[rVV10] Mo1 Se8 V1 W2 in Pmm2, #25, Sb replacing W (Sb_W) (site 2 of 2), 1 in 4: density of states within about 0.4 eV of the Fermi level = 0.512 states/eV per atom
[r2SCAN] ordered In0.2Ga0.2Al0.6As in Cm, #8: mean electron mass = 0.10 m_e